Computed values

orthorhombic Sr<sub>2</sub>BiNbO<sub>6</sub> (strontium bismuth niobium oxide) (space group Pmm2, no. 25) by MACE-MPA-0 (machine-learned potential) → cell volume per atom 17.5 Å^3/atom
W3Mo5N8 (space group C2/m) by PW91 (remark: doubtful: it includes the strain energy of another functional's geometry) → formation energy -0.37 eV atom⁻¹
rhombohedral Ag<sub>2</sub>Cl<sub>3</sub> (silver chloride) (space group R-3c, no. 167) by PBEsol → formation energy -0.43 eV atom⁻¹
monoclinic ZrMoSi<sub>4</sub> (zirconium molybdenum silicide) (space group P2, no. 3), +0.8% uniaxial deformation along [001] by PBE → cell volume per atom 15.1 Å^3/atom
rhombohedral Sc<sub>3</sub>In<sub>2</sub>N<sub>5</sub> (scandium indium nitride) (space group R-3m, no. 166) by PET-OMat-S (machine-learned potential) → bulk elastic modulus 177 GPa
cubic intermetallic Cr<sub>2</sub>CoGa (space group Fm-3m, no. 225) by PBE → length of lattice vector a 5.910 Å, mass density 7.487 g/cm3, mean nearest-neighbour (NN) spacing 2.559 Å, shortest bond length from Co to its first coordination sphere 2.559 Å, longest Co–X distance (X = first-shell neighbor) 2.559 Å
monoclinic Sc<sub>3</sub>AlGaN<sub>5</sub> (scandium aluminum gallium nitride) (space group Cm, no. 8) by PBEsol → cell volume per atom 10.3 Å^3/atom
orthorhombic Ga<sub>2</sub>BAs<sub>3</sub> (space group Imm2, no. 44) by MACE-MPA-0 (machine-learned potential) → cell volume per atom 20.3 Å^3/atom
rhombohedral PbHgS<sub>2</sub> (lead mercury sulfide) (space group R3m, no. 160) by PBE (remark: doubtful) → lattice parameter c 23.63 Å
rhombohedral B<sub>2</sub>AsSb (space group R3m, no. 160), -1% uniaxial deformation along [0001] by PBEsol → length of lattice vector a 3.542 Å, lattice parameter c 17.19 Å, mass density 5.825 g/cm3, mean nearest-neighbour (NN) spacing 2.106 Å, shortest bond length from Sb to its first coordination sphere 2.193 Å, longest Sb–X distance (X = first-shell neighbor) 2.248 Å
MnHgPI (space group P3m1) by PBEsol → net magnetic moment μ 0.75 μB/atom
orthorhombic TiV<sub>2</sub>NbO<sub>8</sub> (titanium vanadium niobium oxide) (space group Cmmm, no. 65) by PBEsol → cell volume per atom 10.4 Å^3/atom
Ge3C (space group Cm) by GFN1-xTB (tight binding) → G<sub>VRH</sub> 40.31 GPa, isotropic Young's modulus in the Voigt–Reuss–Hill (VRH) scheme 104.4 GPa, Poisson's ratio (Voigt–Reuss–Hill average) 0.294, polycrystalline P-wave velocity 5.139 km s⁻¹, polycrystalline transverse sound velocity 2.774 km s⁻¹, Θ<sub>D</sub> (elastic) 350.3 K
WSn3Se3Te5 (space group P3m1) by rev-vdW-DF2 → formation energy -0.01 eV atom⁻¹
monoclinic In<sub>3</sub>AlPAs<sub>3</sub> (space group Pm, no. 6) by HSE06 → calculated E<sub>g</sub> (direct) 1.157 eV
MgSnPAs (space group R3m) by PET-MAD-S 1.6 (machine-learned potential) → formation energy -0.31 eV atom⁻¹